Computed values

- O3 adsorbed on Ru(0001) precovered with 1.9 acac per nm², 1.59 nm² cell, acac: acetylacetonate: rev-vdW-DF2 (remark: includes a transfer of charge that depends on the cell, and is probably overstated; an adsorbed state may be short-lived; only a state on top of the layer, and a chemisorbed one may have been missed; it may split as it lands) Bader charge on the adsorbate (net) -0.41 e, adsorption-induced work function shift Δφ 0.87 eV, upper end of the adsorbate's harmonic vibrational spectrum 1055 cm-1
- Mo(PF₃)₆ on Mo(110) with 4.6 preadsorbed N atoms per nm², slab area 1.75 × 10⁻¹⁴ cm² per cell: rev-vdW-DF2 (remark: the search may have missed a lower arrangement of the layer) Bader charge on the adsorbate (net) -0.09 e, adsorption-induced work function shift Δφ -0.08 eV, upper end of the adsorbate's harmonic vibrational spectrum 911 cm-1
- RhCl(PF₃)₂ adsorbed on Rh(111) already carrying 3.8 NH adsorbates per square nanometre, slab area 1.57 × 10⁻¹⁴ cm² per cell: rev-vdW-DF2 (remark: it may split as it lands) Bader charge on the adsorbate (net) -0.49 e, adsorption-induced work function shift Δφ 0.67 eV, upper end of the adsorbate's harmonic vibrational spectrum 826 cm-1
- SiHI₂_ad on the Si termination of tetragonal MoSi₂(112) already bearing O adatoms at an areal density of 12.1 nm⁻², slab area 1.24 × 10⁻¹⁴ cm² per cell: rev-vdW-DF2 (remark: the surface itself rearranges; the layer has a lower arrangement that the search missed; may include a further rebuilding of the surface) Bader charge on the adsorbate (net) -0.02 e, adsorption-induced work function shift Δφ -0.46 eV, upper end of the adsorbate's harmonic vibrational spectrum 2126 cm-1
- atomic iodine on the aluminum/nickel-terminated NiAl(110) surface precovered with oxygen at 10.7 atoms/nm², slab area 0.94 × 10⁻¹⁴ cm² per cell: rev-vdW-DF2 (remark: the surface itself rearranges) Bader charge on the adsorbate (net) -0.34 e, adsorption-induced work function shift Δφ -0.11 eV, upper end of the adsorbate's harmonic vibrational spectrum 107 cm-1
- Co(CO)₃/CoSi₂(110) with mixed Co/Si termination: rev-vdW-DF2 Bader charge on the adsorbate (net) -0.36 e, adsorption-induced work function change at a coverage of one adsorbate per 1.21 nm² 0.35 eV, upper end of the adsorbate's harmonic vibrational spectrum 2026 cm-1
- cyclo[CCHCHCHCHCH] adsorbed on Mo/N-terminated β-Mo2N(001): rev-vdW-DF2 Bader charge on the adsorbate (net) -0.97 e, adsorption-induced work function change at a coverage of one adsorbate per 1.08 nm² -0.08 eV, upper end of the adsorbate's harmonic vibrational spectrum 3087 cm-1
- C₂H₆ on 1 ML OH-capped 4H-SiC(0001) (one OH atop each top Si), undissociated, 1.02 molecules/nm²: r²SCAN+rVV10 (remark: an idealized termination) Bader charge on the adsorbate (net, positive for electron loss) 0.00 e, E_vac(after adsorption) − E_vac(before adsorption) -0.01 eV
- H₂S on the (101) surface of α-cristobalite SiO₂ carrying 4.9 F atoms per nm², undissociated, 0.61 molecules/nm²: r²SCAN+rVV10 Bader charge on the adsorbate (net, positive for electron loss) 0.03 e, E_vac(after adsorption) − E_vac(before adsorption) -0.03 eV
- NH3 adsorbed on fluorinated monoclinic HfO2(-111), with 18.3 F per nm², coverage 0.76 per nm², intact: r²SCAN+rVV10 (remark: the surface is metastable, as it has a lower form; a bond of the surface opens) Bader charge on the adsorbate (net, positive for electron loss) 0.14 e, E_vac(after adsorption) − E_vac(before adsorption) -0.51 eV
- AlH₂* on Al-terminated RuAl(100): rev-vdW-DF2 Bader charge on the adsorbate (net) -0.92 e, adsorption-induced work function change at a coverage of one adsorbate per 1.07 nm² 0.56 eV, upper end of the adsorbate's harmonic vibrational spectrum 1245 cm-1
- cyclo[CCCHCHCH] adsorbed on Si/Ti-terminated C54-TiSi2(131) (axes a < b < c): rev-vdW-DF2 Bader charge on the adsorbate (net) -1.88 e, adsorption-induced work function change at a coverage of one adsorbate per 1.11 nm² -0.18 eV, upper end of the adsorbate's harmonic vibrational spectrum 3132 cm-1
- Zr(cyclo[CCHCHCHCH]) adsorbed on Si-terminated ZrSi2(021) (axes c < a < b): rev-vdW-DF2 Bader charge on the adsorbate (net) -0.05 e, adsorption-induced work function change at a coverage of one adsorbate per 0.92 nm² -0.98 eV, upper end of the adsorbate's harmonic vibrational spectrum 3140 cm-1
- FeCp2 adsorbed on bare Cu(111), undissociated, 1.14 molecules/nm²: r²SCAN+rVV10 Bader charge on the adsorbate (net, positive for electron loss) 0.03 e, ΔWF on adsorption -1.12 eV
- cyclo[C(CCH3)CCHCHCH] adsorbed on Ni/Si-terminated NiSi(111): rev-vdW-DF2 Bader charge on the adsorbate (net) -1.85 e, adsorption-induced work function change at a coverage of one adsorbate per 1.16 nm² -0.53 eV, upper end of the adsorbate's harmonic vibrational spectrum 3135 cm-1
- pyridine adsorbed on amorphous Al2O3 with 7.2 F per nm², undissociated, 0.90 molecules/nm²: r²SCAN+rVV10 (remark: one small patch, and a learned potential made the glass; the surface is metastable, as it has a lower form) Bader charge on the adsorbate (net, positive for electron loss) 0.06 e, E_vac(after adsorption) − E_vac(before adsorption) -1.62 eV
- SiMe3Cl adsorbed on Ge(100)-(2×1), with one H on each dimer atom, undissociated, 0.78 molecules/nm²: r²SCAN+rVV10 Bader charge on the adsorbate (net, positive for electron loss) -0.02 e, E_vac(after adsorption) − E_vac(before adsorption) -0.43 eV
- SiMe3Cl adsorbed on θ-TaN(0001), with a full layer of NH in the places of the next N, coverage 1.12 per nm², intact: r²SCAN+rVV10 (remark: an idealized termination) Bader charge on the adsorbate (net, positive for electron loss) -0.01 e, ΔWF on adsorption -0.19 eV
- AlH3(NMe3) adsorbed on Ir(111), with a quarter layer of O in fcc hollows (2×2), coverage 0.98 per nm², intact: r²SCAN+rVV10 (remark: at best metastable, as a reacted form is lower in r2SCAN+rVV10) Bader charge on the adsorbate (net, positive for electron loss) 0.11 e, ΔWF on adsorption 0.67 eV
- HF on a clean Si(111) slab with a (2×2) adatom–rest-atom structure, undissociated, 0.65 molecules/nm²: r²SCAN+rVV10 (remark: at best metastable, as a reacted form is lower in r2SCAN+rVV10) Bader charge on the adsorbate (net, positive for electron loss) -0.11 e, E_vac(after adsorption) − E_vac(before adsorption) 0.29 eV
- SiCl adsorbate on the Si termination of HfSi(210) (axis convention b < c < a): rev-vdW-DF2 (remark: some starts fell apart, so it may be short-lived) Bader charge on the adsorbate (net) -0.53 e, adsorption-induced work function change at a coverage of one adsorbate per 1.07 nm² 0.24 eV, upper end of the adsorbate's harmonic vibrational spectrum 297 cm-1
- SiHI on δ-Ni₂Si(100), Ni-terminated, in the b < a < c axis setting: rev-vdW-DF2 Bader charge on the adsorbate (net) 0.26 e, adsorption-induced work function change at a coverage of one adsorbate per 1.05 nm² -0.08 eV, upper end of the adsorbate's harmonic vibrational spectrum 2065 cm-1
- CH2CC adsorbed on Ni(111): rev-vdW-DF2 Bader charge on the adsorbate (net) -0.65 e, adsorption-induced work function change at a coverage of one adsorbate per 0.85 nm² -0.36 eV, upper end of the adsorbate's harmonic vibrational spectrum 3071 cm-1
- SiHMe3 adsorbed on bare W(110), undissociated, 0.88 molecules/nm²: r²SCAN+rVV10 (remark: at best metastable, as a reacted form is lower in r2SCAN+rVV10) Bader charge on the adsorbate (net, positive for electron loss) -0.06 e, ΔWF on adsorption -0.57 eV